Calculated properties

[PBEsol] IrRh4(10-11) slab in #166, 4.6 Å thick: average DOS within approximately ±0.2 eV of the Fermi level = 1.825 states/eV per atom
[r²SCAN] CsCl-type RhIn in Pm-3m, Hf substituting for Rh, 1 in 16: ΔE_sub = 1.5 eV
[N12-SX] RbKS in #62: calculated smallest direct gap = 3.265 eV
[HSE06] RuRh2Pt(100) slab in #139, 3.8 Å thick: average DOS within approximately ±0.2 eV of the Fermi level = 1.207 states/eV per atom
[LDA] TiAuAl, film, in (11-20) orientation,, thickness ≈ 9 Å, In substituted for the outermost Al: average DOS within approximately ±0.2 eV of the Fermi level = 0.924 states/eV per atom
[r²SCAN+D3(BJ)] Sr2NbO4 in I4/mmm, neutral O vacancy (next to 1 Nb), 35-atom cell, from the pure elements: formation enthalpy = 6.2 eV
[HISS] Zr3Pt4Si4 in #71: average volume per atom = 16 A^3/atom
[r²SCAN+D3(BJ)] TaNbV2O10 in #1, Vac_V^{×} (5-fold site), 28 atoms/cell (remark: doubtful): calculated largest energy gap near the Fermi level = 1.226 eV, calculated energy gap between occupied and unoccupied states = 1.226 eV
[r²SCAN+SOC] La2Pt3Ga4Al in #115, Ba_La, 1 in every 8 substituted: average DOS within approximately ±0.4 eV of the Fermi level = 0.520 states/eV per atom
[MS1] WPt3 in #194, Ta_W, 1 in every 6 substituted: average DOS within approximately ±0.4 eV of the Fermi level = 0.535 states/eV per atom
[r²SCAN] VFePt2 in #123 (remark: doubtful): lattice constant a = 3.847 Å, c = 3.819 Å
[MS1] Ir3Ga2Al(101) slab in #123, 8.6 Å thick: average DOS within approximately ±0.2 eV of the Fermi level = 0.317 states/eV per atom
[rev-vdW-DF2] InAuCuBi(11-20) slab in #156, 6.5 Å thick: average DOS within approximately ±0.2 eV of the Fermi level = 0.535 states/eV per atom
[MACE-MPA-0 (machine-learned potential)] D022 Pd3In, Ni_In, 1 in every 8 substituted: ΔE_sub = 2.1 eV
[r²SCAN] Sr2HfSnO6 in I4/m, (100) surface, 8.5 Å film: γ_surf = 1.4 J/m2
[PBEsol+U] LiTiSi2O6 in C2/c, (110) surface, 12.6 Å film: net magnetic moment μ = 0.1 Bohr magnetons per atom